optB88-vdW//rev-vdW-DF2 run on reaction Ni(iPr-amd)2* → Ni(iPr-amd)* + iPr-amd* on Ni/Si-terminated NiSi(111) precovered with 2.6 Si per nm², 1.54 nm² cell, iPr-amd: N,N'-diisopropylacetamidinate (remark: the same calculation in rev-vdW-DF2 missed its lab check on clean surfaces' barriers; the surface itself rearranges; the layer rearranges into a higher form than its reference, and a lower one may exist; the path may rise further; only an estimate, as no saddle converged) finished: activation energy (E_a) relative to the adsorbed reactant state = 1.54 eV
rev-vdW-DF2//r2SCAN+rVV10 run on bare (0001) surface of α-Al2O3, reaction AlCl3* + N2H4(g) → AlCl3(N2H4)* at a top Al atom (originally bonded to 3 O), 1.37 nm² cell (remark: not checked against measurements; a state may be metastable) finished: reaction energy for uptake of the ligand = 0.94 eV
BEEF-vdW on rescaled rev-vdW-DF2 geometries run on subsurface nitrogen occupying an interstitial position in Si-terminated tetragonal WSi2(112), the most weakly bound atom of an adsorbed layer of 9.7 N atoms/nm² (8 per cell), with the others left on the surface, most stable site up to 2.15 Å deep (remark: the same calculation in rev-vdW-DF2 missed its lab check on pure metals; the layer reconstructs the surface, and other reconstructions may be lower; reference state: metastable, as a structure with one of the layer's atoms under the surface lies lower) finished: ΔE relative to on-surface N = 0.41 eV
LDA on r2SCAN+rVV10 geometries run on ferroelectric o-phase (Pca21) HfO2 (001) layer between two grounded Mo (110) contacts, 8 cation planes thick, bcc Mo strained to fit the film, abrupt single-domain model, polarization counted from cubic fluorite, with 1/2 O removed and 1/2 N added for each outermost cation at its top interface, at the bottom electrode (remark: the same calculation in r2SCAN+rVV10 missed its lab check; includes any change in the interface's bonding) finished: electron barrier change ΔΦ_n upon polarization switching (away from the electrode minus toward it) = -0.52 eV
HSE06 on r2SCAN geometries run on amorphous In-Ga-Zn-O (In:Ga:Zn = 3:2:1), O atom (bonded to 4 In; 3.43 Å from the defect) at an O vacancy (charge 0; the missing O was bonded to 1 In, 1 Ga and 1 Zn; nearest metals In at 1.8 Å, Ga at 2.5 Å, Zn at 2.6 Å, Zn at 2.7 Å and In at 3.3 Å) (remark: such values missed their lab check; a learned potential made the glass; it may ionize in a larger cell) finished: nuclear quadrupole coupling constant C_Q of ¹⁷O = -1.88 MHz
r2SCAN+rVV10 on rescaled rev-vdW-DF2 geometries run on Rh in place of one Si atom 3.0 Å below the Co/Si-terminated CoSi(100) surface (remark: the same calculation in rev-vdW-DF2 missed its lab check on pure metals; the slab may have a lower magnetic state; the clean slab may be magnetic) finished: reaction energy ΔE for host + Rh(s) → Rh-substituted host + Si(s) = 2.36 eV
rev-vdW-DF2//r2SCAN+rVV10 run on initially bare Au(100), after adsorbing 5.9 H per nm², 1.34 nm² cell (remark: r2SCAN+rVV10 missed its lab check on level shifts) finished: work function (WF) = 5.32 eV, ΔΦ relative to the unmodified surface = 0.01 eV
r2SCAN+rVV10 run on clean Ge(001)-2×1, band of the rock of AsH2 bonded to Ge (one mode per cell) at the reacting site after the step AsH3(g) → AsH2* + H* (at the two atoms of one dimer (bare Ge and bare Ge)), 2.6 nm² cell (remark: the product may have lower forms) finished: wave number (harmonic) = 615 cm⁻¹, harmonic wavenumber with deuterium substituted for hydrogen = 440 cm⁻¹
PBEsol ΔSCF on r2SCAN geometries run on ZB InP, (P_In–O_P) defect complex, charge +1, atom: P with 3 P at 2.25 Å, part of the defect (remark: such values missed their lab check, which had only other elements; one k-point can split like atoms by about 0.3 eV) finished: ΔBE(P 2p) vs. defect-free bulk = 1.85 eV
rev-vdW-DF2//r2SCAN+rVV10 run on CdF2(111) facet, reaction CdI* + F* → Cd vacancy + CdFI(g) at a top Cd atom (originally bonded to 7 F), 1.50 nm² cell (remark: not checked against measurements) finished: E_des(etch product) = 3.76 eV
HSE06 on r2SCAN geometries run on amorphous In-Ga-Zn-O (In:Ga:Zn = 2:3:1), Ga atom (bonded to 4 O; 3.96 Å from the defect) at interstitial H (charge -1; as H on metal; nearest metals Zn at 1.6 Å, Ga at 1.7 Å, Ga at 3.2 Å, Ga at 3.5 Å and Zn at 3.6 Å) (remark: such values missed their lab check; a learned potential made the glass; usually not the lowest form at this charge) finished: gallium-71 quadrupolar coupling C_Q = -16.7 MHz
PBE0-D3(BJ)//ωB97X-D3(BJ) run on gas-phase protolysis Mo((CH3)3CN)2(N(CH3)2)2 + CH3OH → Mo((CH3)3CN)2(N(CH3)2)(CH3O) + HN(CH3)2 (remark: the same calculation in ωB97M-V missed its lab check on transition metals' reaction enthalpies) finished: enthalpy change of the reaction at 298 K = -22.7 kJ mol⁻¹
r2SCAN + one-dimensional multiphonon theory with HSE06 coupling run on baddeleyite-type HfO2, (H_i–Sn_Hf) defect complex, net spin 1 μB at charge 0 and 0 μB at charge -1, in a metastable form at charge 0 (remark: one charge is never the lowest (negative U); it has rearranged away from the named sites; such values missed their lab check badly, and real capture can be far faster) finished: electron trapping cross-section at 300 K, direct multiphonon mechanism, trap charge 0 before capture = 2e-16 cm²
r2SCAN run on amorphous In-Ga-Zn oxide (In:Ga:Zn = 1:1:2), O atom (bonded to 2 In and 1 Ga; 2.92 Å from the defect) at interstitial H (charge +1; as a hydroxyl; nearest metals Ga at 2.4 Å, Zn at 2.5 Å, Ga at 2.7 Å, Zn at 2.8 Å and In at 2.9 Å) (remark: such values missed their lab check; a learned potential made the glass) finished: nuclear quadrupole coupling constant C_Q of ¹⁷O = 4.80 MHz, electric-field-gradient (EFG) asymmetry η = 0.23
HSE06 ΔSCF on r2SCAN geometries run on α-quartz SiO2 (P3_221, no. 154), (K_i–Al_Si) defect complex, charge 0, atom: Al with 4 O at 1.70 to 1.77 Å, part of the defect (remark: such values missed their lab check, which had only other elements) finished: ΔE_B(Al 2p) relative to Al_Si (q = -1) = 1.27 eV
LAK on r2SCAN geometries run on B-substituted InGaZnO4 (R3m, 11.1% of the Ga sublattice, 1.4×10²¹ cm⁻³), crystal with Ga and Zn in separate layers, periodic array of neutral dopants, at the undoped r2SCAN lattice, site symmetry m, no spin-orbit coupling (remark: not checked against measurements; another form is close in energy, and other methods may prefer it) finished: energy shift of the bottom of the conduction band on doping, with the cores of the host atoms lined up = -0.040 eV, unfolded spectral weight of the conduction band minimum = 92 %, B share of the CB edge = 0.9 %
r2SCAN+rVV10 run on O3 adsorbed on 4H-SiC(000-1), with one H on each top C atom, coverage 1.02 per nm², intact (remark: the gap nearly closes, so it's sensitive to the cell and method) finished: deformation energy of the surface = 0.02 eV, energy cost of distorting the adsorbate from its free geometry to its adsorbed geometry = 0.07 eV, adsorbate-surface interaction energy relative to the deformed fragments = -0.65 eV, E_c^nl contribution to E_ads = -0.13 eV, adsorption-induced change in zero-point energy = 0.00 eV, highest harmonic vibrational frequency of the adsorbate = 1088 cm⁻¹
r2SCAN with semicore states run on amorphous In-Ga oxide (In:Ga = 1:5), Ga atom (bonded to 4 O at 1.82 to 1.88 Å) (the lower in coupling of 2 such), defect-free, quenched sample 5 (remark: such values missed their lab check; a learned potential made the glass) finished: gallium-71 quadrupolar coupling C_Q = 15.9 MHz
r2SCAN run on NiSi2 (Fm-3m, no. 225), F bound to the Si vacancy, F next to 1 Si and 1 Ni, including the vacancy's formation, F taken from F2 gas, removed Si referred to the pure element (remark: not checked against measurements) finished: dissolution energy neglecting zero-point vibrations = -1.25 eV, solution energy E_sol including zero-point energy = -1.22 eV
r2SCAN on HSE06 geometries run on monoclinic Ga2O3, (Cl_O–Ca_Ga) defect complex, charge +1, spin 1/2, on the O site with 3 Ga at a mean 1.91 Å and the Ga site with 6 O at a mean 2.00 Å, about C1 symmetry, nucleus: Cl with 2 Ga at 2.24 to 2.41 Å and 1 Ca at 2.55 Å, part of the defect, 3.39 Å from the atom with the most spin (remark: the isotropic part lacks core polarization; in a test radical the isotropic part was over 25% off the all-electron value) finished: ³⁵Cl isotropic hyperfine coupling constant = -0.44 MHz, A_aniso(³⁵Cl) (A∥ = A_iso + 2A_aniso) = 0.26 MHz
r2SCAN run on ordered Hf0.5Zr0.5O2 (Pc, no. 7), (V_O–Ta_Hf) defect complex, polar orthorhombic phase, Hf and Zr in alternate (001) planes, charge +3, on the O site with 2 Hf at 2.13 to 2.25 Å and 2 Zr at 2.13 to 2.26 Å, atom: Zr with 6 O at 2.02 to 2.24 Å, 2.3 Å from the defect finished: QTAIM atomic charge of Zr in the ground state = 2.63 e, Bader charge difference Δq of Zr (defective minus pristine crystal) = -0.04 e
transition-state theory with Eckart tunneling on PBE0-D3(BJ)//ωB97X-D3(BJ) run on the gas-phase silylation MoBr4 + Si2Cl6 → Mo(SiCl3)Br3 + SiBrCl3 (remark: not checked against measurements) finished: log10 k_HPL at 100 °C (k in cm³/molecule/s) = -39.0, log10 k_HPL at 200 °C (k in cm³/molecule/s) = -34.0, log10 k_HPL at 300 °C (k in cm³/molecule/s) = -30.8, log10 k_HPL at 400 °C (k in cm³/molecule/s) = -28.4
PBEsol on r2SCAN geometries run on Ni3Si (Pm-3m, no. 221), Ca_Si (remark: not checked against measurements) finished: heat of solution of calcium (references: bulk Ca and bulk Si) = 3.45 eV
BEEF-vdW on rev-vdW-DF2 geometries run on bare rutile SnO2(110), ordered monolayer of the sulfonic acid C4H10O3S (R-SO3H → RSO3* + H*, R = butyl, H* on a surface anion), 4.66 molecules per nm², 2 per cell (remark: this kind of calculation missed its lab check; sensitive to the slab's thickness; such changes were mostly too negative; not every molecule is bonded to the surface) finished: change in work function after coating, taken as the vacuum-level step with band bending neglected = -0.54 eV
r2SCAN molecular dynamics run on initially clean Cu(111) surface with O at a coverage of 9.1 × 10¹⁴ cm⁻², recoil ejection of O from the surface, kick along the outward normal to the O atom, which has 3 O-Cu bonds to the surface and is outermost, 0.66 nm² cell at 0 K (remark: not checked against measurements) finished: estimated asymptotic outward kinetic energy of O for an initial recoil energy of 6.88 eV = 0.19 eV, estimated asymptotic outward kinetic energy of O for an initial recoil energy of 9.214 eV = 2.65 eV
r2SCAN on HSE06 geometries run on bixbyite In2O3 (Ia-3, no. 206), (V_In–W_In) defect complex, charge +1, spin 1/2, on the In site with 6 O at a mean 2.18 Å and the In site with 6 O at a mean 2.19 Å, about C1 symmetry, nucleus: W with 6 O at 1.78 to 2.15 Å, part of the defect, 5.44 Å from the atom with the most spin (remark: this charge is never the stable one) finished: spin density integrated over the atom's Voronoi cell = 0.000 electrons
optB88-vdW//rev-vdW-DF2 run on BH3* → BH2* + H* on Ru(0001) precovered with 23.6 B/nm², 1.02 nm² cell (remark: the same calculation in rev-vdW-DF2 missed its lab check on clean surfaces' barriers; the surface itself rearranges; the layer rearranges into a lower form than its reference; the layer has a lower arrangement that the search missed; the saddle has no imaginary mode on a rigid slab; counts from the reactant's rearranged layer; the top may be too high, as its layer is in a higher form than the reactant's; the search may have missed a lower arrangement of the layer) finished: activation energy (E_a) relative to the adsorbed reactant state = 0.28 eV
optB86b-vdW run on bilayer of H-WSTe (S-W-Te from the bottom) on H-WSTe (Te-W-S from the bottom) in AbA CbC stacking, sites lettered from the bottom, anions in capitals (remark: not checked against measurements) finished: interlayer shear mode frequency in the rigid-layer approximation = 15.1 cm⁻¹, out-of-plane rigid-layer mode frequency = 24.4 cm⁻¹
LAK on r2SCAN geometries run on non-crystalline In-Zn oxide of metal composition In:Zn = 2:1, O atom (bonded to 2 In and 2 Zn; 3.44 Å from the defect) at interstitial H (charge -1; as H on metal; nearest metals In at 1.8 Å, In at 1.9 Å, Zn at 2.6 Å, In at 3.2 Å and Zn at 3.5 Å) (remark: such values missed their lab check; a learned potential made the glass; usually not the lowest form at this charge) finished: nuclear quadrupole coupling constant C_Q of ¹⁷O = -1.40 MHz
PBEsol run on zirconium segregated at the Cu(111)∥Al-terminated wz-AlN(0001) coincidence interface, one solute atom per 0.72 nm², matched at 13:9 surface cells, rotated by 13.9°, AlN strained by -2.2% and -2.2% (remark: not checked against measurements; an idealized interface, with no sites tried inside the AlN) finished: ΔE_seg for the most stable segregation site, bulk Cu substitutional reference (negative = attractive) = -0.40 eV
DD-PBE0 on HSE06 geometries run on quartz-type GeO2, (P_Ge–Hf_Ge) defect complex, charge 0, spin 1/2, about C1 symmetry, nucleus: P with 4 O at 1.53 to 1.56 Å, part of the defect, 3.55 Å from the atom with the most spin (remark: this charge is never the stable one; the isotropic part lacks core polarization) finished: A_iso(³¹P) = -6.74 MHz, anisotropic part of the ³¹P hyperfine tensor, (A∥ − a_iso)/2 = 1.37 MHz
r2SCAN on HSE06 geometries run on diamond cubic Si (Fd-3m, no. 227), (Zn_Si–Se_Si) defect complex, charge +1, spin 1/2, about Cs symmetry, nucleus: Si with 4 Si at 2.36 to 2.37 Å, 3.82 Å from the atom with the most spin, mean of 2 alike (remark: probably depends on the cell's size; the isotropic part lacks core polarization) finished: isotropic ²⁹Si hyperfine parameter A_iso = -10.1 MHz, ²⁹Si anisotropic HFCC A_aniso (A∥ = A_iso + 2A_aniso) = -3.87 MHz